DFT results

## tetragonal MgCoGe (P4/nmm)
r2SCAN results
remark: the magnetic order is undecided
total magnetic moment per atom: 0.00 μB per atom

## rhombohedral Ge2Se3 (R-3m)
vdW-DF-cx results
ρ_calc: 5.84 g cm⁻³
energy above the convex hull of competing phases: 2 meV per atom
total density of states (TDOS) at EF: 0.45 per eV per atom

## tetragonal Rh5AuGa4 (P4/mmm)
r2SCAN results
modulus of rigidity (G): 80 GPa
Young's modulus of elasticity: 213 GPa

## ZnBe3Te4 (I-42m)
AFQMC on cohesion (with the RPA's size correction) results
auxiliary-field QMC cohesive energy E_coh: 3.208 eV per atom
correlation share of E_coh: 36 %

## tetragonal Ba3Ti2O7 (I4/mmm)
DD-r2SCANH with spin-orbit coupling results
calculated band gap Eg: 3.90 eV

## trigonal SrAlIO6 (P312), (2-1-12) surface
r2SCAN results
surface formation energy: 1.17 J m⁻²

## hexagonal Ti5P3 (P6_3/mcm), (11-22) surface
r2SCAN results
WF: 3.74 eV

## ErNi3Si (I4mm), (103) surface, no spin
r2SCAN results
surface formation energy: 1.88 J m⁻²

## rhombohedral NaSrBr3 (R-3), (10-14) surface
r2SCAN+rVV10 results
surface formation energy: 0.27 J m⁻²

## hexagonal ZnTi6N4 (P6_3/mmc)
r2SCAN results
volume: 11.6 Å³/atom

## tetragonal CuCdGaS3 (I-42d), light: lamp, lifetime: 1, gap: HSE06, bands: semilocal
HSE06, with r2SCAN's spin-orbit correction results
calculated absorber band gap in the cell: 1.89 eV

## FeCo3Al2 (P4/mmm)
r2SCAN+DMFT at 600 K with a fixed double counting results
magnetic-ion contribution to the states at the poorer edge of the DMFT gap (0 if there is no gap or a wide band sets it): 0.00 %